{"formula": "a free-standing (10-10) film of 6 cation layers cut from wurtzite (P63mc) AlN", "case": "3×2 cell, bare, doped with 1 Sc for Al per 92 Å² cell, dopants in the second cation layer", "xc": "LDA on r²SCAN+rVV10 geometries", "remark": "not checked against measurements", "solution energy (taking up rock-salt ScN and giving off wurtzite AlN) [eV per Sc]": 1.142, "E_vac offset change vs. undoped film (dopant-side face − far face) [eV]": -0.10}
{"formula": "(100)-oriented freestanding β-Ga₂O₃ (C2/m) film 6 cation layers thick", "case": "Miller indices w.r.t. a = 12.2, b = 3.0, c = 5.8 Å, 2 by 1 supercell, clean, 1 Sc_Ga per 35 Å², dopants in the middle of the film", "xc": "LDA on r²SCAN+rVV10 geometries", "remark": "not checked against measurements", "solution energy (taking up bixbyite Sc2O3 and giving off β-Ga2O3) [eV per Sc]": 0.337, "abs. change in face-to-face E_vac offset (doped vs. undoped) [eV]": 0.16}
{"formula": "a free-standing (001) film of 6 cation layers cut from monoclinic (P21/c) Hf0.5Zr0.5O2", "case": "Hf and Zr in alternate planes, 2×1 cell, bare, doped with 2 Sc for Hf and 1 O vacancy per 53 Å² cell, dopants in the outermost cation layer at the face with the lower vacuum level before doping", "xc": "PBEsol on r²SCAN+rVV10 geometries", "remark": "not checked against measurements", "Sc substitution energy, bixbyite-structure Sc₂O₃ consumed and monoclinic HfO₂ produced [eV per Sc]": -0.211, "doping-induced change in the vacuum-level step (face with the higher undoped vacuum level minus face with the lower) [eV]": 0.25}